DFT results

* reaction 8 Al(CH3CH(CH2)CH3)3(g) + 1/2 [Ta(CH3O)5]2(g) → Al3Ta(s) + 5 Al(CH3CH(CH2)CH3)2(CH3O)(g) + 14 CH3C(CH2)CH3(g) + 7 H2(g): RPBE//rev-vdW-DF2 (remark: this method missed its lab check, putting depositions too far uphill) electronic reaction energy 5.03 eV, reaction free energy with each gas at 1 bar (200 °C) -9.61 eV, reaction free energy with each gas at 1 bar (300 °C) -12.24 eV, reaction free energy with each gas at 1 bar (400 °C) -14.87 eV
* reaction 14 Al(CH3)2Cl(g) + TiF4(g) → Al3Ti(s) + 7 Al(CH3)Cl2(g) + 4 AlF(g) + 21 CH3(g): optB88-vdW//rev-vdW-DF2 (remark: this method missed its lab check, putting depositions too far uphill) electronic reaction energy 42.94 eV, reaction free energy with each gas at 1 bar (200 °C) 30.41 eV, reaction free energy with each gas at 1 bar (300 °C) 28.22 eV, reaction free energy with each gas at 1 bar (400 °C) 26.04 eV
* reaction MoHCp(CO)3(g) + 3/4 CH3OH(g) → Mo(s) + CpH(g) + 3/8 CH2CHCCH(g) + 3/2 CO2(g) + 3/4 HCHO(g): r2SCAN+rVV10//rev-vdW-DF2 (remark: this method missed its lab check, putting depositions too far uphill) electronic reaction energy 1.20 eV, reaction free energy with each gas at 1 bar (200 °C) -0.03 eV, reaction free energy with each gas at 1 bar (300 °C) -0.28 eV, reaction free energy with each gas at 1 bar (400 °C) -0.52 eV
* the reaction Ru(Me-amd)2(CO)2(g) + 4 Zn(C2H5)2(g) → Ru(s) + 4 Zn(g) + 10 C2H4(g) + 4 HCN(g) + 2 CO(g) + 7 H2(g), Me-amd: N,N'-dimethylacetamidinate: r2SCAN+rVV10//rev-vdW-DF2 (remark: this method missed its lab check, putting depositions too far uphill) electronic reaction energy 21.54 eV, reaction free energy with each gas at 1 bar (200 °C) 5.18 eV, reaction free energy with each gas at 1 bar (300 °C) 2.27 eV, reaction free energy with each gas at 1 bar (400 °C) -0.64 eV
* reaction Rh(hfac)(CO)2(g) + 7/4 O2(g) → Rh(s) + 5/2 CF2O(g) + 1/2 CO2(g) + 4 CO(g) + HF(g), hfac: hexafluoroacetylacetonate: RPBE//rev-vdW-DF2 (remark: this method missed its lab check, putting depositions too far uphill) electronic reaction energy -4.43 eV, reaction free energy with each gas at 1 bar (200 °C) -8.74 eV, reaction free energy with each gas at 1 bar (300 °C) -9.56 eV, reaction free energy with each gas at 1 bar (400 °C) -10.38 eV
* reaction Ni(PF3)4(g) + 1/2 [AlI3]2(g) + 3/2 H2(g) → NiAl(s) + 4 PF3(g) + 3 HI(g): r2SCAN+rVV10//rev-vdW-DF2 (remark: this method missed its lab check, putting depositions too far uphill) electronic reaction energy 4.71 eV, reaction free energy with each gas at 1 bar (200 °C) 1.38 eV, reaction free energy with each gas at 1 bar (300 °C) 0.77 eV, reaction free energy with each gas at 1 bar (400 °C) 0.16 eV
* reaction 2 RuCp2(g) + 3 SiH3CH3(g) → Ru2Si3(s) + 23/2 C2H2(g) + 15/2 H2(g): r2SCAN+rVV10//rev-vdW-DF2 (remark: this method missed its lab check, putting depositions too far uphill) electronic reaction energy 25.28 eV, reaction free energy with each gas at 1 bar (200 °C) 13.71 eV, reaction free energy with each gas at 1 bar (300 °C) 11.64 eV, reaction free energy with each gas at 1 bar (400 °C) 9.54 eV
* the reaction Ir(acac)3(g) + 45/4 O2(g) → Ir(s) + 9 CO2(g) + 6 CO(g) + 6 H2(g) + 9/2 H2O(g), acac: acetylacetonate: optB88-vdW//rev-vdW-DF2 (remark: this method missed its lab check, putting depositions too far uphill) electronic reaction energy -37.70 eV, reaction free energy with each gas at 1 bar (200 °C) -47.88 eV, reaction free energy with each gas at 1 bar (300 °C) -49.70 eV, reaction free energy with each gas at 1 bar (400 °C) -51.54 eV